compound	case	functional	remark	result
H interstitial near the amorphous ZrO2/amorphous Al2O3 interface	depth of 2.7 Å in amorphous Al2O3 from interface 1, 1 O neighbor(s) in charge state +1, 1 Al neighbor(s) in charge state -1, EF = E_VBM of a-ZrO2, referenced to molecular H2	DFT-HSE06	one site in one model; not checked against measurements	formation energy for a defect charge of +1 -3.37 eV; formation energy for a defect charge of 0 2.51 eV; formation energy for a defect charge of -1 4.89 eV
single-atom Si adsorbate on the W(110) facet	-	optB88-vdW//rev-vdW-DF2	the same calculation in rev-vdW-DF2 missed its lab check	E_f (vs. SiH4(g), H2(g)) -1.15 eV
Ta(N(CH3)2)2(NH3) adsorbed on N-terminated ε-TaN(10-11)	-	rev-vdW-DF2	this method missed its lab check	formation energy referenced to solid Ta and gas-phase CH4, NH3 and H2 -0.04 eV
cyclo[C(CH3)(NCH3)N(CH3)SiH] adsorbed on Co(0001)	-	r²SCAN+rVV10//rev-vdW-DF2	the same calculation in rev-vdW-DF2 missed its lab check; some starts fell apart, so it may be short-lived	formation energy relative to CH4(g), NH3(g), SiH4(g) and H2(g) 3.58 eV
substitutional N on the O site in amorphous In-Ga-O (In:Ga = 3:1)	O site, pre-defect bonds 1.84/1.98 Å to Ga and 2.24/2.43 Å to In, EF = EC, vs. ½N2 and ½O2	HSE06 (relaxed in HSE06)	a learned potential made the glass; not checked against measurements, and a related check on crystals missed; one site in one model	energy of formation for charge state +1 4.67 eV; energy of formation for charge state 0 4.65 eV; energy of formation for charge state -1 4.06 eV
Ru(PF3)* on O-precovered Ru(0001), 9.8 O nm⁻²	supercell area of 1.02 nm²	optB88-vdW//rev-vdW-DF2	the same calculation in rev-vdW-DF2 missed its lab check on clean surfaces	formation energy referenced to solid Ru and gas-phase HF, PH3 and H2 -1.15 eV
O_i in a-In-Zn-O (In:Zn = 1:2)	at a site where it rests at charge 0 as a peroxide ion, with O bonded to Zn at 1.95 Å, Zn at 2.30 Å, In at 2.31 Å, and O bonded to Zn at 1.93 Å, Zn at 2.11 Å, Zn at 2.41 Å, Fermi level at the conduction band minimum, against ½O2	DD-PBE0	a learned potential made the glass; not checked against measurements, and a related check on crystals missed; a single hole may be bound too weakly; one site in one model	energy of formation for charge state -1 -0.09 eV
adsorbed BBB on Al-terminated Al3Ta(110)	-	optB88-vdW//rev-vdW-DF2	the same calculation in rev-vdW-DF2 missed its lab check	E_f (vs. BH3(g), H2(g)) -0.72 eV
interstitial O in amorphous In-Ga oxide (In:Ga = 2:1)	at a site where it rests at charge 0 as a peroxide ion, with O bonded to In at 2.18 Å, In at 2.23 Å, In at 2.26 Å, and O bonded to In at 2.17 Å, In at 2.43 Å, In at 2.56 Å, Fermi level at the conduction band minimum, against ½O2	HISS	a learned potential made the glass; not checked against measurements, and a related check on crystals missed; one site in one model	energy of formation for charge state 0 1.10 eV; energy of formation for charge state -2 -1.50 eV
CHCHCHC on Si-terminated tetragonal MoSi2(112)	-	r²SCAN+rVV10//rev-vdW-DF2	the same calculation in rev-vdW-DF2 missed its lab check	E_f (vs. CH4(g), H2(g)) 4.85 eV
O_i in a-Ga-Zn-O (Ga:Zn = 2:1)	peroxide site, bond lengths at q = 0: O–Ga 1.85 and 1.97 Å on one end, O–Zn 2.03 Å and O–Ga 2.13 Å on the other, EF = EC, μ_O = ½E(O2)	HISS	a learned potential made the glass; not checked against measurements, and a related check on crystals missed; a single hole may be bound too weakly; one site in one model	energy of formation for charge state -1 0.26 eV
O vacancy near the amorphous Al2O3/amorphous InGaZnO4 interface	distance to interface 2 = 0.7 Å, in a-InGaZnO4, neighbors 1 × Al, 1 × Ga, 1 × In, EF − E_VBM(a-InGaZnO4) = 0, μ from the O2 molecule	DFT-r2SCAN	one site in one model; not checked against measurements	formation energy for a defect charge of +1 4.04 eV; formation energy for a defect charge of 0 5.04 eV
Ti(cyclo[CCHCHCHCHCH])(C6H6) adsorbed on Al-terminated Al3Ti(110)	-	RPBE//rev-vdW-DF2	the same calculation in rev-vdW-DF2 missed its lab check	energy of formation from Ti(s), CH4(g) and H2(g) 14.66 eV
SiCl adsorbed on Si-terminated tetragonal WSi2(112)	-	rev-vdW-DF2	this method missed its lab check	E_f [SiH4(g)/HCl(g)/H2(g) reference] -1.12 eV
CH3CH2CH2C adsorbed on Ru/Si-terminated CsCl-type RuSi(110)	-	r²SCAN+rVV10//rev-vdW-DF2	the same calculation in rev-vdW-DF2 missed its lab check	E_f (vs. CH4(g), H2(g)) 3.42 eV
F_O defect in amorphous In2O3	O site with original O–In bond lengths of 2.12, 2.12, 2.18 and 2.25 Å, EF at the CBM, referenced to ½F2 and ½O2	HSE06 (relaxed in HSE06)	a learned potential made the glass; not checked against measurements; one site in one model	energy of formation for charge state +1 -1.16 eV